Calculated properties

Task: estimate the r2SCAN ΔSCF on r2SCAN+rVV10 geometries result for a surface F atom (bonded to Hf, and to Ta of the adsorbate; 2.0 Å below the adsorbate-free surface's top heavy atom) beside intact adsorbed TaCl5 on amorphous HfO2 with 6.7 F per nm² (coverage 0.84 per nm²) (remark: its lab check passed, but had no case like this; one small patch, and a learned potential made the glass; the surface is metastable, as it has a lower form).
Answer: F 1s binding energy (referenced to the vacuum level of the adsorbate-free surface, calibrated to one measured line) 691.98 eV

Task: estimate the HSE06 ΔSCF on r2SCAN+rVV10 geometries result for an F atom (bonded to C; F-C 1.32 Å; one of 2 alike) of intact adsorbed hexafluoroacetylacetone (enol) on clean (100)-oriented MgO surface (adsorbed at an areal density of 0.71/nm²) (remark: its lab check passed, but had no case like this; at best metastable, as a reacted form is lower; a bond of the surface opens).
Answer: F 1s binding energy (referenced to the vacuum level of the adsorbate-free surface, calibrated to one measured line) 693.05 eV

Task: estimate the r2SCAN ΔSCF on r2SCAN+rVV10 geometries result for an F atom (bonded to 3 In of the surface) of reacted F2 (split into 2 × F (on In)) on bare bixbyite In2O3(111) (coverage 0.56 per nm²) (remark: its lab check passed, but had no case like this; other products may be lower).
Answer: F 1s binding energy (referenced to the vacuum level of the adsorbate-free surface, calibrated to one measured line) 690.53 eV

Q: What does r2SCAN ΔSCF on r2SCAN+rVV10 geometries give for an F atom (bonded to C; one of 2 alike) of intact adsorbed CHF3 on bare monoclinic-phase ZrO₂ (1̄11) substrate (adsorbed at an areal density of 0.75/nm²) (remark: its lab check passed, but had no case like this)?
A: The F 1s binding energy (referenced to the vacuum level of the adsorbate-free surface, calibrated to one measured line) is 694.09 eV.

Q: What does HSE06 ΔSCF on r2SCAN+rVV10 geometries give for an F atom (in C5H5F3O2; bonded to C; one of 3 alike) of reacted trifluoroacetylacetone (enol) (turned into C6H8F3O2 (with CH3 from the slab, on Si)) on α-cristobalite SiO2(101) with 2.4 OSiMe3 and 2.4 OH per nm² (coverage 0.61 per nm²) (remark: its lab check passed, but had no case like this; one of several forms of this termination; other products may be lower)?
A: The F 1s binding energy (referenced to the vacuum level of the adsorbate-free surface, calibrated to one measured line) is 692.63 eV.

Task: estimate the r2SCAN ΔSCF on r2SCAN+rVV10 geometries result for an F atom (bonded to Si of the surface; F-surface Si 1.61 Å) of reacted ClF3 (split into Cl (on Ge) and 3 × F (on Si)) on clean, dimerized Si₀.₅Ge₀.₅(100) with p(2x2) dimer buckling (adsorbed at an areal density of 0.82/nm²) (remark: one random arrangement of the alloy; other products may be lower).
Answer: F 1s binding energy (referenced to the vacuum level of the adsorbate-free surface, calibrated to one measured line) 689.88 eV

Task: estimate the PBEsol ΔSCF on r2SCAN+rVV10 geometries result for a surface F atom (bonded to Al; 0.1 Å below the adsorbate-free surface's top heavy atom; one of 4 alike) beside intact adsorbed BCl3 on AlN(0001) with 0.75 F per top-layer Al atom (adsorbed at an areal density of 1.00/nm²) (remark: its lab check passed, but had no case like this; the slab has an unscreened polarization field; the slab's own field lowers the top's lines by roughly 0.55 eV against the substrate's; a bond of the surface opens).
Answer: F 1s binding energy (referenced to the vacuum level of the adsorbate-free surface, calibrated to one measured line) 690.12 eV

Task: estimate the HSE06 ΔSCF on r2SCAN+rVV10 geometries result for an F atom (bonded to 2 Ga of the surface) of reacted HF (split into F (on Ga) and H (on O)) on adsorbate-free β-Ga₂O₃(010) (adsorbed at an areal density of 0.73/nm²) (remark: its lab check passed, but had no case like this; the surface is metastable, as it has a lower form; other products may be lower).
Answer: F 1s binding energy (referenced to the vacuum level of the adsorbate-free surface, calibrated to one measured line) 691.35 eV

Task: estimate the r2SCAN ΔSCF on r2SCAN+rVV10 geometries result for an F atom (bonded to 2 Zn of the surface) of reacted NF3 (split into FN (on O) and 2 × F (on Zn)) on bare wurtzite ZnO(10-10) (coverage 0.75 per nm²) (remark: its lab check passed, but had no case like this; other products may be lower).
Answer: F 1s binding energy (referenced to the vacuum level of the adsorbate-free surface, calibrated to one measured line) 688.95 eV